Simulation summary

1. BeCN2 (I-42d, tetragonal), ε_biax = +1.5% in the (001) plane: GGA-PBEsol reciprocal of the direction-averaged inverse hole effective mass 1.746 m_0, energy relative to the unstrained structure 1.250 meV per atom, avg. in-plane stress (+ = tension) 1.632 GPa
2. ordered Al2Si0.5Ge0.5S5 (P1, triclinic): GGA-PBEsol reciprocal of the direction-averaged inverse hole effective mass 0.891 m_0